## bare Re(0001), ordered monolayer of the phosphonic acid C6H7O3P (R-PO(OH)2 → RPO3H* + ½ H2, R = phenyl), 5.08 molecules per nm², 2 per cell
optB88-vdW on rev-vdW-DF2 geometries results
remark: not checked against measurements; noisy by about 0.05 eV
work function of the bare surface: 5.27 eV

## clean Pt(111), one impact of a neutral 4 eV Xe atom, incident angle 45° (0° = normal), undeflected path 0.89 Å from one Pt and 1.11 Å from a second, both in the top layer, sample at 0 K, depths referenced to the topmost host atom, negative outward
r²SCAN molecular dynamics results
remark: one trajectory, not a mean
depth of the incident particle at 1.3 fs: -4.35 Å
depth of the incident particle at 27.2 fs: -3.90 Å
depth of the incident particle at 53.6 fs: -3.43 Å
depth of the incident particle at 80.1 fs: -2.97 Å
depth of the incident particle at 107.2 fs: -2.52 Å
depth of the incident particle at 136.4 fs: -2.13 Å

## rutile SnO2 (P42/mnm), Cd on Sn's site, net spin 3 μB at charge +1 and 2 μB at charge 0, in a metastable form at charge 0
HSE06 results
(+/0) CTL above the VBM: 0.54 eV
(+/0) CTL below the CBM: 2.32 eV

## F-doped Σ7 (0001) twist grain boundary in hcp Ru, 1 solute atom per 1.33 nm²
RPBE results
remark: only its sign in r2SCAN was checked against measurements
Rice-Wang change in work of separation per solute atom, solute at its most stable site on either fracture surface (negative if embrittling): -3.45 eV